First-principles data

- GaAlS3 (P31c): r²SCAN+rVV10 exfoliation energy 20.0 meV/Å²
- LiB₂₄N₂₄ (#10): r²SCAN+D4 exfoliation energy 26.7 meV/Å², exfoliation energy without the dispersion term 11.2 meV/Å²
- Ba2MnNi2 (P-3m1): r²SCAN+rVV10 exfoliation energy 38.3 meV/Å², exfoliation energy without the dispersion term 29.0 meV/Å²
- Si2Se3 (R-3): optB86b-vdW exfoliation energy 18.4 meV/Å²
- SnNbO₃F (#14): r²SCAN+rVV10 exfoliation energy 30.7 meV/Å², exfoliation energy without the dispersion term 14.6 meV/Å²
- Cs₂₄O₇Te₄ (#6): r²SCAN+rVV10 exfoliation energy 8.5 meV/Å²
- In₂Se₇ (#19): r²SCAN+rVV10 exfoliation energy 19.7 meV/Å²
- Ti₃Te₂ (#139): r²SCAN+rVV10 exfoliation energy 26.8 meV/Å², exfoliation energy without the dispersion term 6.9 meV/Å²